Computed values

WC gives the (010) surface of ZrGeO4 (P21/c) (7.0 Å film) a calculated minimum direct band gap of 2.773 eV.

rSCAN gives AlB2As3 (I-4m2) a calculated minimum direct band gap of 0.932 eV.

HSE06 gives the (100) surface of Ba2SnBi2 (Cmc21) (9.4 Å film) a calculated minimum direct band gap of 0.855 eV.

HISS gives a (100) slab of potassium calcium tin sulfide (K2CaSn2S4) (C2/m) (19.5 Å film) a calculated minimum direct band gap of 1.929 eV.

HSE06 predicts that a (11-20)-oriented In3AlAs2Sb2 surface (P3m1) (6.6 Å film) has a calculated minimum direct band gap of 1.316 eV.

HISS predicts that strontium cadmium antimonide (Sr2CdSb2) (Cmc2_1) has a calculated minimum direct band gap of 1.488 eV.

HSE12 predicts that a slab model of the (001) surface of scandium aluminum nitride (ScAlN2) (about 8 Å thick ({100} on the underlying cubic axes), with Ga for the outermost Sc) has a calculated minimum direct band gap of 2.936 eV.

HSE06 gives a (010)-oriented Cd3Hg2STe4 surface (P1) (6.7 Å film) a calculated minimum direct band gap of 1.941 eV.

HSE03+SOC predicts that a (10-10) slab of potassium rhodium telluride (KRhTe2) (P-3m1) (14.1 Å film) has a calculated minimum direct band gap of 0.932 eV.

mBEEF gives CaLaPTe (R3m) a calculated minimum direct band gap of 1.953 eV.

HSE06 gives NaSnF2Br (P2_1/m) a calculated minimum direct band gap of 4.193 eV and a hole eff. mass (directional harmonic avg.) of 1.181 m_e.

r²SCAN+rVV10 gives a sheet of Sc2Sb2Se3Te3 (Cm) (1 layer) a calculated minimum direct band gap of 0.989 eV.

HSE06 predicts that a (100) film of BaAl2S4 (about 8 Å thick (on the ordered crystal's own axes), with Se for the outermost S) has a calculated minimum direct band gap of 4.221 eV.

HSE06 gives a (110)-oriented La2AgP2O surface (C2/m) (12.1 Å film) a calculated minimum direct band gap of 1.175 eV.

HSEsol predicts that ScNbPt2Sn2 (Pmn21) has a calculated minimum direct band gap of 1.206 eV.

HSE06 predicts that cesium rubidium bismuth sulfide (CsRbBi2S4) (C2) has a calculated minimum direct band gap of 2.721 eV.